LDA run on Cu6InGe in P4/mmm, tetragonal finished: electronic DOS in a window of about ±0.2 eV centered on the Fermi energy = 0.294 states/eV per atom
PBEsol+SOC run on Ir8Si in I4/mmm, on the lattice of Ni8Si finished: electronic DOS in a window of about ±0.2 eV centered on the Fermi energy = 0.705 states/eV per atom
SCAN+rVV10 run on ordered Sn0.6Si0.4 in Imma, orthorhombic finished: electronic DOS in a window of about ±0.2 eV centered on the Fermi energy = 0.039 states/eV per atom
optB88-vdW run on Pt5CdSi in P4/mmm, tetragonal finished: electronic DOS in a window of about ±0.2 eV centered on the Fermi energy = 0.637 states/eV per atom, Hill-averaged shear modulus GH = 52.32 GPa, Hill-averaged Young's modulus = 143.7 GPa, c11 = 241.5 GPa, c12 = 191.0 GPa, c13 = 148.0 GPa
r2SCAN run on NbW2Co4 in I4mm, tetragonal finished: electronic DOS in a window of about ±0.2 eV centered on the Fermi energy = 0.631 states/eV per atom, spin polarization near the Fermi level = 0.31 %, largest local magnetic moment (spin contribution) = 1.817 Bohr magnetons
PBEsol run on Ru3AgCu4 in Cm, monoclinic finished: electronic DOS in a window of about ±0.2 eV centered on the Fermi energy = 0.783 states/eV per atom
r2SCAN run on Co5Ni3Fe2 in Amm2, orthorhombic, on the lattice of Co5Ni3Pt2 finished: electronic DOS in a window of about ±0.2 eV centered on the Fermi energy = 0.902 states/eV per atom, spin polarization near the Fermi level = -71.14 %, largest local magnetic moment (spin contribution) = 2.967 Bohr magnetons
LDA run on Au3AgPb4 in R3, rhombohedral, on the lattice of Au3AgSn4 finished: electronic DOS in a window of about ±0.2 eV centered on the Fermi energy = 0.387 states/eV per atom
PBEsol run on Mg2Cd3AgCu2 in C222, orthorhombic finished: electronic DOS in a window of about ±0.2 eV centered on the Fermi energy = 0.226 states/eV per atom
PBEsol run on PbSiGe2 in Pmm2, orthorhombic, +1.5% biaxial strain in the (001) plane finished: electronic DOS in a window of about ±0.2 eV centered on the Fermi energy = 0.130 states/eV per atom, total energy per atom referenced to zero strain = 3.235 meV/atom, mean in-plane stress σ∥ (positive = tensile) = 1.270 GPa
r2SCAN run on YNiIn in C2/m finished: electronic DOS in a window of about ±0.2 eV centered on the Fermi energy = 0.608 states/eV per atom, Hill-averaged shear modulus GH = 36.03 GPa, Hill-averaged Young's modulus = 94.16 GPa, Poisson's ratio (Voigt–Reuss–Hill average) = 0.306, polycrystalline P-wave velocity = 4.290 km/s, shear sound speed (polycrystalline) = 2.266 km/s
r2SCAN run on HfRh4Ag2Si in P4/mmm, tetragonal finished: electronic DOS in a window of about ±0.2 eV centered on the Fermi energy = 0.519 states/eV per atom, Hill-averaged shear modulus GH = 50.43 GPa, Hill-averaged Young's modulus = 139.8 GPa, c11 = 269.8 GPa, c12 = 145.3 GPa, c13 = 190.8 GPa
LDA run on 1T-PtSe2, +1.5% biaxial strain in the (0001) plane (remark: doubtful: it relaxed to a cell whose proportions differ from the given one's by over 8%) finished: electronic DOS in a window of about ±0.2 eV centered on the Fermi energy = 0.275 states/eV per atom, mean carrier speed at the Fermi energy = 4.963 10⁵ m/s, total energy per atom referenced to zero strain = 5.463 meV/atom, mean in-plane stress σ∥ (positive = tensile) = 3.102 GPa
r2SCAN run on NiPt2PdSi4 in Pm finished: electronic DOS in a window of about ±0.2 eV centered on the Fermi energy = 0.276 states/eV per atom
PBEsol+SOC run on Sc5CoGa4 in P4/mmm, tetragonal, -3% biaxial strain in the (001) plane, other dimensions held finished: electronic DOS in a window of about ±0.2 eV centered on the Fermi energy = 0.421 states/eV per atom, largest local magnetic moment (spin contribution) = 0.688 Bohr magnetons, maximum absolute site-resolved orbital moment m_orb = 0.031 Bohr magnetons
MS2 run on ThCr2Si2-type BaRh2As2, +1% uniaxial strain along [001] finished: electronic DOS in a window of about ±0.2 eV centered on the Fermi energy = 0.565 states/eV per atom
HSE06 run on HfCd in P4/nmm, tetragonal, on the lattice of HfAg finished: electronic DOS in a window of about ±0.2 eV centered on the Fermi energy = 0.400 states/eV per atom, mean carrier speed at the Fermi energy = 6.063 10⁵ m/s
PBEsol run on VFeCoPt in Pmmm (remark: doubtful) finished: electronic DOS in a window of about ±0.2 eV centered on the Fermi energy = 0.595 states/eV per atom, mean carrier speed at the Fermi energy = 3.213 10⁵ m/s, spin polarization near the Fermi level = -53.74 %, Hill-averaged shear modulus GH = 145.9 GPa, Hill-averaged Young's modulus = 362.0 GPa, largest local magnetic moment (spin contribution) = 2.063 Bohr magnetons
OFR2 run on V3RhPt4 in Amm2, orthorhombic, at 16 GPa finished: electronic DOS in a window of about ±0.2 eV centered on the Fermi energy = 0.954 states/eV per atom
HSE12 run on Fe6InSb in P4/mmm, tetragonal finished: electronic DOS in a window of about ±0.2 eV centered on the Fermi energy = 0.217 states/eV per atom, spin polarization near the Fermi level = -33.97 %, largest local magnetic moment (spin contribution) = 3.229 Bohr magnetons
MS-B86bl run on RhNi3 in Pmmn, orthorhombic finished: electronic DOS in a window of about ±0.2 eV centered on the Fermi energy = 1.215 states/eV per atom, spin polarization near the Fermi level = -64.94 %, largest local magnetic moment (spin contribution) = 0.867 Bohr magnetons
PBEsol run on Ir2Pt2Cu3 in C2/m finished: electronic DOS in a window of about ±0.2 eV centered on the Fermi energy = 0.934 states/eV per atom, Hill-averaged shear modulus GH = 90.71 GPa, Hill-averaged Young's modulus = 242.2 GPa, Poisson's ratio (Voigt–Reuss–Hill average) = 0.335, polycrystalline P-wave velocity = 4.621 km/s, shear sound speed (polycrystalline) = 2.302 km/s
WC run on Hf3PtCu2Zn3 in P-62m, hexagonal finished: electronic DOS in a window of about ±0.2 eV centered on the Fermi energy = 0.826 states/eV per atom
revTPSS run on MgHfZrAg in P4mm, tetragonal finished: electronic DOS in a window of about ±0.2 eV centered on the Fermi energy = 0.468 states/eV per atom, mean carrier speed at the Fermi energy = 4.465 10⁵ m/s